[PBEsol] SrPbTi2O6 (Pmm2), -1.5% biaxial strain in the (010) plane: unit-cell parameter a = 3.834 Å, lattice parameter b = 7.874 Å, cell parameter along the c axis = 3.937 Å, density ρ = 6.798 g/cm^3, average nearest-neighbor distance ⟨dNN⟩ = 2.033 Å, shortest bond length from Sr to its first coordination sphere = 2.650 Å
[PBEsol] Li3MoBr6 (Fm-3m, cubic), at a pressure of 15 GPa: unit-cell parameter a = 9.303 Å, density ρ = 4.919 g/cm^3, average nearest-neighbor distance ⟨dNN⟩ = 2.482 Å, mean distance between the bromine site and the 2 closest atoms = 2.326 Å
[PBE+D3(BJ)] MgCdPI (P3m1), +0.5% biaxial strain in the (0001) plane: unit-cell parameter a = 4.367 Å, cell parameter along the c axis = 7.442 Å, density ρ = 3.980 g/cm^3, average nearest-neighbor distance ⟨dNN⟩ = 2.564 Å, shortest bond length from P to its first coordination sphere = 2.408 Å, longest P–X distance (X = first-shell neighbor) = 2.523 Å
[PBE] ordered Ta0.5Nb0.5C (P4/mmm, tetragonal): unit-cell parameter a = 3.168 Å, cell parameter along the c axis = 4.481 Å, density ρ = 11.00 g/cm^3, average nearest-neighbor distance ⟨dNN⟩ = 2.240 Å